crystal  space group  theory  V/N [Å^3/atom]
tetragonal CaPtRuSi2  I-4m2  LAK  17
Ba2Mg2As2O  P63/mmc  PBEsol  24
orthorhombic Al3As4B  Amm2  PBEsol  20
BaTaNbO6  Cm  LDA  15